Calculated properties

PtAl (#198), freestanding nanowire (growth direction [100], diameter 0.95 nm), modeled as a periodic Al12Pt12 cell of 24 atoms by PBEsol on rescaled r2SCAN geometries (remark: not checked against measurements) -> energy ΔE above the bulk crystalline phase (T = 0 K) 0.765 eV per atom, surface excess energy based on nominal area at 0 K 2.02 J/m^2
pair of neutral Ag and Ta atoms in vacuum, silver projectile, tantalum target at rest, energies in the laboratory system, classical scattering by the repulsive branch of the lowest state identified by scalar-relativistic r2SCAN (remark: not checked against measurements) -> nuclear stopping cross-section S_n(E) at E = 160 eV 378 eV Å², nuclear stopping cross-section S_n(E) at E = 479 eV 747 eV Å², nuclear stopping cross-section S_n(E) at E = 1596 eV 1470 eV Å², nuclear stopping cross-section S_n(E) at E = 4788 eV 2510 eV Å²